crystal & symmetry & case & measured & functional & remark & result \\
\hline
4H-SnS2 & P63mc & sheet, 2 layers & - & PBE+D3(BJ) & - & mean distance to the nearest neighbour 2.584 Å; height between the outermost atoms 8.819 Å; mean spacing of the layers 5.854 Å \\
BiSb₃Se₃Te₃ & Cm, #8 & 2D sheet, 2 monolayers & - & HSE06@PBE & doubtful & electron affinity 4.7 eV \\
Pd & Fm-3m & (111) surface, 17.9 Å film & Pd (fcc, Fm-3m): mean surface energy 2.1 J/m² & rSCAN & doubtful: it includes the strain energy of another functional's geometry & surface energy 1.5 J/m2 \\
YTaO₄ & P2₁, #4 & (100) surface plane, slab thickness = 5.1 Å & - & r²SCAN & - & surface energy 1.2 J/m2 \\
AlBCO & P3m1, #156 & 2D sheet, 5 monolayers & - & rev-vdW-DF2 & - & mean distance to the nearest neighbour 1.712 Å; height between the outermost atoms 25.37 Å; mean spacing of the layers 5.641 Å \\
Pd₂AuAg & P2/m, #10 & Cd substituting for Pd (next to 2 Ag, 4 Au and 6 Pd), 1 of 16 replaced & - & GGA-PBE & - & density of states within about 0.4 eV of the Fermi level 0.478 states/eV per atom \\
Ge3Sn & Cm & - & - & GGA-PBEsol & - & energy of formation 0.1 eV/atom \\
IrNiCuAl₃ & P4mm, #99 & neutral antisite Al on the Ir sublattice, 24-atom cell, μi = μi(pure element) & - & GGA-PBE & - & defect formation energy 2.3 eV \\